r²SCAN run on non-crystalline InGaZnO4 formed by cooling at 3 kelvin per picosecond, Ga atom (bonded to 4 O; 3.27 Å from the defect) at an O vacancy holding one H (charge +1; as H on metal; the missing O was bonded to 2 Ga and 1 Zn; nearest metals Ga at 1.8 Å, Ga at 2.0 Å, Zn at 2.7 Å, Zn at 2.9 Å and Zn at 3.2 Å) (remark: not checked against measurements; a learned potential made the glass; without the cell's charged background, about 0.2 eV higher per unit of positive charge; with the core hole its sign may differ) finished: initial-state Ga 1s binding-energy shift (relative to its element's mean in the defect-free film) = 0.05 eV, initial-state Ga 1s binding-energy shift (relative to the same atom without the defect) = 0.04 eV